Simulation summary

## β-Ga$_2$O$_3$ in C2/m, Vac$_{\mathrm{O}}$-Vac$_{\mathrm{O}}$ associate, O sites: CN = 3 to Ga, d$_{avg}$ = 1.87 Å, and CN = 3 to Ga, d$_{avg}$ = 1.87 Å, M = 1 μB (q = +1), 0 μB (q = 0), metastable at q = +1
HISS results
remark: one charge is never the lowest (negative U); such barriers missed their lab check, and real ones can be far lower
classical thermal barrier for electron capture from the 1D configuration-coordinate model, starting charge state +1: 0.24 eV
electron capture barrier from Marcus theory (initial charge state +1): 0.27 eV